r²SCAN gives V6Zn in R-3 a Bader partial charge averaged over V sites of 0.13 e and a Bader partial charge averaged over Zn sites of -0.75 e. r²SCAN+rVV10 gives ordered Cs0.2K0.8Cl in Immm a Bader partial charge averaged over Cs sites of 0.84 e, a Bader partial charge averaged over K sites of 0.86 e and a Bader partial charge averaged over Cl sites of -0.85 e. r²SCAN predicts that CaZn2In in Pmma has a magnitude of e²qQ/h at the In site of 82.0 MHz and a highest nuclear quadrupole resonance frequency of indium of 13.7 MHz. HSE06 predicts that Be2Br3Cl in Cm has a calculated bandgap of 6.75 eV. r²SCAN gives Rb2BiWO4(PO4) in Ibca a rigidity modulus of 19.8 GPa, a Young's modulus E of 52.5 GPa, a Poisson's ratio ν of 0.33, a density ρ of 5.26 g/cm^3, a bulk modulus of elasticity of 49.9 GPa and a Ranganathan–Ostoja-Starzewski anisotropy index of 2.2. r²SCAN shifted to the HSE06 gap predicts that sodium indium arsenide (Na3InAs2) in P2_1/c has a refractive index at 35° from [001] at a wavelength of 589 nm of 3.61, a refractive index along the b axis at 589 nm of 3.66 and a refractive index for 589 nm light polarised at an angle of 32° to the a-axis of 3.89. r²SCAN predicts that intermetallic FePt3Zn in C2/c has a plasma frequency ωp of 4.88 eV, a root-mean-square Fermi velocity of 5.32 ×10⁵ m/s, a product of resistivity and mean free path of 13.0 ×10⁻¹⁶ Ω m², a lowest free-carrier plasma energy of 4.19 eV, a maximum plasma frequency of 5.31 eV and a product of resistivity and electron mean free path along the most favourable axis of 10.6 ×10⁻¹⁶ Ω m². r²SCAN gives La2MgGaN in P4/mmm a mean atoms-in-molecules (AIM) basin volume for La of 23.9 Å³, a mean atoms-in-molecules (AIM) basin volume for Mg of 8.4 Å³, a mean atoms-in-molecules (AIM) basin volume for Ga of 39.8 Å³ and a mean atoms-in-molecules (AIM) basin volume for N of 17.8 Å³.